With r2SCAN meta-GGA, we obtain for the half-Heusler ZrPtSn (100) surface (ZrSn-terminated, with Pt beneath, from the bulk band edges) an IP of 4.41 eV.

Calculations on the SrGaAlTe4 (210) surface (P4/nbm) (Te-terminated, with Te, Te, SrGaAl and Te beneath, from the bulk band edges) with HSE06 hybrid DFT yield a conduction band minimum below the vacuum level of 4.25 eV.

With r2SCAN+rVV10 with HSE06 band edges, we obtain for Ge_As in BaGa2As2 (P21/c) (Wyckoff site 4e at 0.24, 0.68, 0.05, growth conditions giving the lowest defect formation energy) a defect formation energy at mid-gap of 0.31 eV.

Calculations on Te on Bi's site in BiIn3Te6 (P21/m) (in the growth that favours it most) with r2SCAN+rVV10 with HSE06 band edges (remark: further charges may be stable) yield a defect formation energy at mid-gap of 0.12 eV.